Simulation summary

TaCa$_{2}$KO$_{5}$ (Immm, no. 71); HSE06 hybrid DFT; lowest zone-center optical phonon frequency (negative if imaginary) 95.81 cm-1
PdCoSi$_{2}$ (Pmc2$_{1}$, no. 26); DFT (PBEsol); lowest zone-center optical phonon frequency (negative if imaginary) 129.1 cm-1; electron-phonon mass enhancement parameter λ 0.410; conduction-electron mean free path at 300 K 4.906 nm